{"formula": "Pt9LaSr2", "sg": "R-3m", "xc": "r2SCAN meta-GGA", "width of the hyperbolic region [eV]": 0.00, "average interband ε₂ between 800 and 2500 nm": 42}
{"formula": "InMg2N", "sg": "P6_3/mmc", "xc": "r2SCAN meta-GGA", "width of the hyperbolic region [eV]": 1.90, "average interband ε₂ between 800 and 2500 nm": 28}
{"formula": "BiSn2Au4Sb", "sg": "I4/mmm", "xc": "r2SCAN meta-GGA", "width of the hyperbolic region [eV]": 0.00, "average interband ε₂ between 800 and 2500 nm": 36}
{"formula": "ThCr2Si2-type Co2ScSi2", "xc": "r2SCAN meta-GGA", "width of the hyperbolic region [eV]": 0.00, "average interband ε₂ between 800 and 2500 nm": 32}
{"formula": "Sn4Au", "sg": "I4_1/a", "xc": "r2SCAN meta-GGA", "width of the hyperbolic region [eV]": 0.00, "average interband ε₂ between 800 and 2500 nm": 77}
{"formula": "InRuY", "sg": "P-62m", "xc": "r2SCAN meta-GGA", "width of the hyperbolic region [eV]": 0.00, "average interband ε₂ between 800 and 2500 nm": 54}
{"formula": "Au2RhMg3Y3", "sg": "P-62m", "xc": "r2SCAN meta-GGA", "width of the hyperbolic region [eV]": 0.00, "average interband ε₂ between 800 and 2500 nm": 41}
{"formula": "PdRhBaSb2", "sg": "P4/nmm", "xc": "r2SCAN meta-GGA", "width of the hyperbolic region [eV]": 0.00, "average interband ε₂ between 800 and 2500 nm": 29}
{"formula": "Sn5SbTe4", "sg": "I4/mmm", "xc": "r2SCAN+rVV10", "width of the hyperbolic region [eV]": 0.00, "average interband ε₂ between 800 and 2500 nm": 55}
{"formula": "In6CuSr", "sg": "P4/mmm", "xc": "r2SCAN meta-GGA", "width of the hyperbolic region [eV]": 0.00, "average interband ε₂ between 800 and 2500 nm": 43}
{"formula": "ZnPt3Ba2Si4", "sg": "P-4m2", "xc": "r2SCAN meta-GGA", "width of the hyperbolic region [eV]": 0.00, "average interband ε₂ between 800 and 2500 nm": 30}
{"formula": "Ag5Ca6Ge", "sg": "Cmmm", "xc": "r2SCAN meta-GGA", "width of the hyperbolic region [eV]": 0.00, "average interband ε₂ between 800 and 2500 nm": 37}
{"formula": "Pd2NiMg3", "sg": "P4/mmm", "xc": "r2SCAN meta-GGA", "width of the hyperbolic region [eV]": 0.00, "average interband ε₂ between 800 and 2500 nm": 21}
{"formula": "Pd4Cu3Ga2", "sg": "P-3m1", "xc": "r2SCAN meta-GGA", "width of the hyperbolic region [eV]": 0.00, "average interband ε₂ between 800 and 2500 nm": 39}
{"formula": "SnMgN", "sg": "C2/m", "xc": "r2SCAN+rVV10", "width of the hyperbolic region [eV]": 1.36, "average interband ε₂ between 800 and 2500 nm": 15}
{"formula": "GaPd2Ba2", "sg": "R-3m", "xc": "r2SCAN+rVV10", "width of the hyperbolic region [eV]": 0.00, "average interband ε₂ between 800 and 2500 nm": 21}
{"formula": "Ti4TaAl5", "sg": "P4/mmm", "xc": "r2SCAN meta-GGA", "width of the hyperbolic region [eV]": 0.00, "average interband ε₂ between 800 and 2500 nm": 30}
{"formula": "SnZn2PtSr", "sg": "Imm2", "xc": "r2SCAN meta-GGA", "width of the hyperbolic region [eV]": 0.00, "average interband ε₂ between 800 and 2500 nm": 34}
{"formula": "Pt2NdSi2", "sg": "P4/nmm", "xc": "r2SCAN meta-GGA", "width of the hyperbolic region [eV]": 0.00, "average interband ε₂ between 800 and 2500 nm": 26}
{"formula": "AgSc5", "sg": "P4/mmm", "xc": "r2SCAN meta-GGA", "width of the hyperbolic region [eV]": 0.00, "average interband ε₂ between 800 and 2500 nm": 27}
{"formula": "Ba4Se2IBr", "sg": "P2/m", "xc": "r2SCAN+rVV10", "width of the hyperbolic region [eV]": 0.00, "average interband ε₂ between 800 and 2500 nm": 2.5}
{"formula": "Sn5In2Ca4", "sg": "P2/m", "xc": "r2SCAN meta-GGA", "width of the hyperbolic region [eV]": 0.00, "average interband ε₂ between 800 and 2500 nm": 51}
{"formula": "Zn2Cu4Mg", "sg": "I4/mmm", "xc": "r2SCAN meta-GGA", "width of the hyperbolic region [eV]": 0.00, "average interband ε₂ between 800 and 2500 nm": 45}
{"formula": "Ni19Lu5B6", "sg": "P6/mmm", "xc": "r2SCAN meta-GGA", "width of the hyperbolic region [eV]": 0.00, "average interband ε₂ between 800 and 2500 nm": 46}
{"formula": "InAuNb4", "sg": "Cmmm", "xc": "r2SCAN meta-GGA", "width of the hyperbolic region [eV]": 0.00, "average interband ε₂ between 800 and 2500 nm": 41}
{"formula": "RhZr3", "sg": "P4/mmm", "xc": "r2SCAN meta-GGA", "width of the hyperbolic region [eV]": 0.00, "average interband ε₂ between 800 and 2500 nm": 49}
{"formula": "AlIr4Y2Si3", "sg": "P-4m2", "xc": "r2SCAN meta-GGA", "width of the hyperbolic region [eV]": 0.00, "average interband ε₂ between 800 and 2500 nm": 29}
{"formula": "Ag2Zn", "sg": "P-62m", "xc": "r2SCAN meta-GGA", "width of the hyperbolic region [eV]": 0.00, "average interband ε₂ between 800 and 2500 nm": 32}
{"formula": "Sc6AsSe5", "sg": "C2/m", "xc": "r2SCAN meta-GGA", "width of the hyperbolic region [eV]": 0.00, "average interband ε₂ between 800 and 2500 nm": 16}
{"formula": "Al3RhRu2", "sg": "P4/mmm", "xc": "r2SCAN meta-GGA", "width of the hyperbolic region [eV]": 0.00, "average interband ε₂ between 800 and 2500 nm": 14}
{"formula": "GaZnSr2", "sg": "P2_1/m", "xc": "r2SCAN meta-GGA", "width of the hyperbolic region [eV]": 0.00, "average interband ε₂ between 800 and 2500 nm": 31}
{"formula": "Rh5Sc6", "sg": "Immm", "xc": "r2SCAN meta-GGA", "width of the hyperbolic region [eV]": 0.00, "average interband ε₂ between 800 and 2500 nm": 45}